Simulation summary

compound  symmetry  case  functional  remark  result
Rh(100) surface carrying 0.9 adsorbed sulfur atoms per nm², with no termination before adsorption  -  surface unit cell of 1.15 nm²  rev-vdW-DF2//r²SCAN+rVV10  r2SCAN+rVV10 missed its lab check on level shifts  work function 5.39 eV; change in work function from the unmodified surface 0.01 eV
initially bare VN(100) with 1.5 N per nm² removed and 3 Cl put in place of each  -  surface unit cell of 0.67 nm²  rev-vdW-DF2//r²SCAN+rVV10  its electronic state is in doubt  work function 5.72 eV; change in work function from the unmodified surface 1.68 eV
θ-CuAl2(101) (Al/Cu termination) with a NH3 adlayer  -  1.41 nm² surface supercell  rev-vdW-DF2  -  work function (0.7 per nm²) 3.98 eV; mean Bader charge per adsorbate (0.7 per nm²) -0.08 e; work function (2.8 per nm²) 2.77 eV; mean Bader charge per adsorbate (2.8 per nm²) -0.13 e; work function (4.3 per nm²) 2.36 eV; mean Bader charge per adsorbate (4.3 per nm²) -0.16 e
Al3Os2  I4/mmm  free-standing (001) slab, 2.83 nm thick,, 20-atomic-layer slab, Al-terminated on both sides, unrelaxed spacing of 1.26 Å to the subsurface Os layer  DFT-r2SCAN  this method missed its lab check on elements' work functions  work function 3.23 eV
CW  P-6m2  free-standing [0001] nanowire (d = 0.43 nm), 4 atoms per unit cell, composition W2C2  DFT-r2SCAN  this method missed its lab check on elements' work functions; partly reconstructed from the ideal cut; magnetic here, unlike the bulk, perhaps spuriously  work function 4.75 eV
OsSi  Pm-3m  free-standing 1.87 nm thick (110) film, 9 atomic layers  RPBE on rescaled r²SCAN geometries  this method missed its lab check on elements' work functions  work function 4.91 eV
Mo3Si  Pm-3n  free-standing (100) slab, 0.92 nm thick,, slab of 7 atomic layers ending in molybdenum/silicon planes on both sides  PBEsol on rescaled r²SCAN geometries  this method missed its lab check on elements' work functions  work function 4.70 eV
PtSi  Pnma  free-standing (001) slab, 1.79 nm thick,, 24-atomic-layer slab, Si-terminated on both sides, unrelaxed spacing of 0.66 Å to the subsurface Pt layer  PBEsol on rescaled r²SCAN geometries  this method missed its lab check on elements' work functions  work function 4.81 eV
Al3Pd2  P-3m1  free-standing (0001) slab, 0.52 nm thick,, 5-atomic-layer slab, Al-terminated on both sides, unrelaxed spacing of 1.02 Å to the subsurface Pd layer  PBEsol on rescaled r²SCAN geometries  this method missed its lab check on elements' work functions  work function 4.44 eV
AlNb3  Pm-3n  free-standing [100] nanowire (d = 0.59 nm), 8 atoms per unit cell, composition Al2Nb6  RPBE on rescaled r²SCAN geometries  this method missed its lab check on elements' work functions  work function 3.61 eV
oxygen-modified NiSi(010) (initially bare, 10.6 adsorbed O/nm², Pnma indexing with b as the smallest lattice constant)  -  surface unit cell of 1.13 nm²  rev-vdW-DF2//r²SCAN+rVV10  a rebuilt layer, which a real surface needn't reach; the starting surface has a lower form  work function 6.01 eV; change in work function from the unmodified surface 1.14 eV
Al2Sc  Fd-3m  free-standing (111) slab, 1.53 nm thick,, 13-atomic-layer slab, Al-terminated on both sides, unrelaxed spacing of 1.64 Å to the subsurface Sc layer  RPBE on rescaled r²SCAN geometries  this method missed its lab check on elements' work functions  work function 4.21 eV
AlSc  Pm-3m  free-standing (100) slab, 2.87 nm thick,, atomic layers: 17, termination: Al on both faces  PBEsol on rescaled r²SCAN geometries  this method missed its lab check on elements' work functions  work function 3.85 eV
an adlayer of NH on Ir(100)  -  1.19 nm² cell  rev-vdW-DF2  -  work function (0.8 per nm²) 5.50 eV; mean Bader charge per adsorbate (0.8 per nm²) -0.57 e; work function (3.4 per nm²) 4.56 eV; mean Bader charge per adsorbate (3.4 per nm²) -0.59 e; work function (5.0 per nm²) 3.94 eV; mean Bader charge per adsorbate (5.0 per nm²) -0.59 e
Al3Ti  I4/mmm  free-standing [001] nanowire (d = 1.06 nm), D0₂₂ phase, 48 atoms per 1D unit cell, Al36Ti12  PBEsol on rescaled r²SCAN geometries  this method missed its lab check on elements' work functions; partly reconstructed from the ideal cut  work function 4.08 eV
O/Ti5Si3(0001) adlayer system with atomic O on the mixed Si/Ti termination  -  1.44 nm² surface supercell  rev-vdW-DF2  the surface itself rearranges; lies above a mixture of thinner and denser layers in rev-vdW-DF2  work function (14.6 per nm²) 5.33 eV; mean Bader charge per adsorbate (14.6 per nm²) -1.40 e
an adlayer of dmbd on Al/Ru-terminated RuAl(110)  -  1.01 nm² cell, dmbd: 2,3-dimethylbutadiene  rev-vdW-DF2  a forced packing, past saturation  work function (3.9 per nm²) 2.82 eV; mean Bader charge per adsorbate (3.9 per nm²) -0.75 e
an adlayer of CH2CHCH2 on Al-terminated Ni2Al3(10-11)  -  1.21 nm² cell  rev-vdW-DF2  -  work function (6.6 per nm²) 4.54 eV; mean Bader charge per adsorbate (6.6 per nm²) -1.04 e; work function (7.4 per nm²) 4.63 eV; mean Bader charge per adsorbate (7.4 per nm²) -0.84 e
an adlayer of NH3 on Al-terminated NiAl(100)  -  1.0 nm² cell  rev-vdW-DF2  -  work function (4.0 per nm²) 2.56 eV; mean Bader charge per adsorbate (4.0 per nm²) -0.19 e; work function (5.0 per nm²) 2.46 eV; mean Bader charge per adsorbate (5.0 per nm²) -0.22 e; work function (6.0 per nm²) 2.38 eV; mean Bader charge per adsorbate (6.0 per nm²) -0.25 e
HfSi2  Cmcm  free-standing (010) slab, 3.16 nm thick,, 21-atomic-layer slab, Si-terminated on both sides, unrelaxed spacing of 2.10 Å to the subsurface Hf layer  DFT-r2SCAN  this method missed its lab check on elements' work functions  work function 5.34 eV
Cu  Fm-3m  free-standing (110) slab, 1.14 nm thick,, slab of 9 atomic layers, ordered F adlayer (5.5 atoms/nm²) on the top surface  DFT-r2SCAN  this method missed its lab check on elements' work functions  work function (mean of the top and bottom faces) 5.38 eV
IrSi  Pnma  free-standing (101) slab, 1.25 nm thick,, 18-atomic-layer slab, Ir-terminated on both sides, unrelaxed spacing of 0.21 Å to the subsurface Si layer  DFT-r2SCAN  this method missed its lab check on elements' work functions; magnetic here, unlike the bulk, perhaps spuriously  work function 4.63 eV
H-covered NbN(100) at a coverage of 10.3 H atoms/nm², starting from the clean surface  -  surface unit cell of 0.78 nm²  rev-vdW-DF2//r²SCAN+rVV10  a rebuilt layer, which a real surface needn't reach  work function 4.36 eV; change in work function from the unmodified surface 0.80 eV
Al3Pt2  P-3m1  free-standing [10-10] nanowire (d = 0.65 nm), 15 atoms per unit cell, composition Al9Pt6  DFT-r2SCAN  this method missed its lab check on elements' work functions; partly reconstructed from the ideal cut  work function 4.38 eV
Ta(110) surface carrying 1.1 adsorbed chlorine atoms per nm², with no termination before adsorption  -  surface unit cell of 0.92 nm²  r²SCAN+rVV10  this method missed its lab check on level shifts  work function 4.77 eV; change in work function from the unmodified surface -0.17 eV
AsNb  I41md  free-standing (112) slab, 1.13 nm thick,, asymmetric slab of 10 atomic layers, ordered N adlayer (3.2 atoms/nm²) on the Nb-terminated top surface  PBEsol on rescaled r²SCAN geometries  this method missed its lab check on elements' work functions  work function (mean of the top and bottom faces) 4.73 eV
initially bare Au(100), after adsorbing 0.7 S per nm²  -  1.34 nm² cell  r²SCAN+rVV10  this method missed its lab check on level shifts  work function 5.20 eV; change in work function from the unmodified surface 0.08 eV
Mo(211) surface carrying 2.1 adsorbed bromine atoms per nm², with no termination before adsorption  -  surface unit cell of 0.97 nm²  RPBE//r²SCAN+rVV10  its electronic state is in doubt; r2SCAN+rVV10 missed its lab check on level shifts; r2SCAN+rVV10's magnetism here may be an artefact  work function 4.24 eV; change in work function from the unmodified surface 0.31 eV
PdSi  Pnma  free-standing 0.87 nm diameter [010] nanowire, 14 atoms per repeat, as Pd7Si7  PBEsol on rescaled r²SCAN geometries  this method missed its lab check on elements' work functions  work function 4.59 eV
Ag(111) surface carrying 13.9 adsorbed fluorine atoms per nm², with no termination before adsorption  -  surface unit cell of 0.86 nm²  RPBE//r²SCAN+rVV10  a rebuilt layer, which a real surface needn't reach; r2SCAN+rVV10 missed its lab check on level shifts  work function 5.33 eV; change in work function from the unmodified surface 1.06 eV
PTa  I41md  free-standing (001) slab, 0.57 nm thick,, asymmetric slab of 4 atomic layers, ordered F adlayer (9 atoms/nm²) on the Ta-terminated top surface  DFT-r2SCAN  this method missed its lab check on elements' work functions  work function (mean of the top and bottom faces) 5.49 eV
Ti  P63/mmc  free-standing [10-10] nanowire (d = 0.42 nm), periodic cell containing 4 atoms  RPBE on rescaled r²SCAN geometries  this method missed its lab check on elements' work functions  work function 3.12 eV